Computed values

With HSE06 on r²SCAN+rVV10 geometries, we obtain for a stack of α-In2Se3-type Ga2Se3 (fourfold side up), α-In2Se3-type Ga2Se3 (fourfold side down) and α-In2Se3-type Ga2Se3 (fourfold side down) (bottom to top) in AcBbA BcCaB CaAbC stacking (stacking listed bottom to top, anions in uppercase) (remark: not checked against measurements) a computed energy band gap of 0.4 eV.

Calculations on the 180° domain wall on (11-20) in wurtzite AlP (the armchair inversion boundary) with r²SCAN+rVV10 (remark: not checked against measurements; small changes of the gap are unreliable) yield a computed energy band gap (of a single domain, on the supercell's k-mesh) of 2.5 eV, a computed energy band gap (with the walls, on the supercell's k-mesh) of 2.5 eV, a valence-band edge shift with respect to the single domain of 0.01 eV and a CBO relative to a single domain of 0.01 eV.

With HSE06 on r²SCAN+rVV10 geometries, we obtain for calcium-doped Hf0.5Zr0.5O2, monoclinic P21/c polymorph, 3.12% cation-site substitution, 1.56% of O sites vacant as compensation (in-plane lattice fixed to the polar phase's (001) plane at 0% biaxial strain, most stable orientation of this phase, one Zr16Hf15CaO63 special quasirandom structure) (remark: not checked against measurements) a computed energy band gap (counting any defect levels) of 5.3 eV.

With r²SCAN+rVV10, we obtain for wurtzite Al0.75Sc0.25N in which Mg replaces 6.25% of the cations and 2.08% of the N sites are left vacant for charge compensation (fully relaxed Al33Sc12Mg3N47 supercell, one special quasi-random structure) (remark: the same calculation in HSE06 missed its lab check) a computed energy band gap (counting any defect levels) of 1.7 eV.

With HSE06 on r²SCAN+rVV10 geometries, we obtain for wurtzite AlN with Ca on 16.7% of the cation sites and Si on 16.7% of the cation sites (stress-free, one quasi-random Al32Ca8Si8N48 cell, lowest unconstrained path found for polarization reversal in 48 formula units) a computed energy band gap (at the transition state) of 3.6 eV.

With HSE06 on r²SCAN+rVV10 geometries, we obtain for the monoclinic P21/c phase of ZrO2 with 6.25% of its cations replaced by La, one adjacent cation plane after another along the c axis of the polar phase, and 1.56% of its O atoms removed for charge neutrality (Zr30La2O63 cell at its equilibrium lattice parameters) (remark: not checked against measurements) a computed energy band gap (counting any defect levels) of 5.0 eV.

Calculations on layered hexagonal (held flat) AlN with B on 8.33% of the cation sites, with the dopants confined to every second basal plane (stress-free, Al44B4N48 cell) with GGA-PBEsol (remark: the same calculation in HSE06 missed its lab check) yield a computed energy band gap (counting any defect levels) of 3.4 eV.

With GGA-PBEsol, we obtain for tetragonal (P42/nmc) ZrO2 with Al on 6.25% of the cation sites and compensating vacancies on 1.56% of the O sites (clamped to the polar phase's (111) plane at 0% biaxial strain, in its own lowest orientation, one quasi-random Zr30Al2O63 cell) (remark: not checked against measurements) a computed energy band gap (counting any defect levels) of 3.8 eV.